Calculated properties

Q: What does RPBE against the same mixture give for cubic perovskite lithium barium fluoride (compare: mixture)?
A: The RPBE energy relative to the mixture of competing phases is 54 meV/atom.

Task: estimate the PBE result for VBaKS4 (P21/m).
Answer: total magnetic moment per atom 0.0 μ_B/atom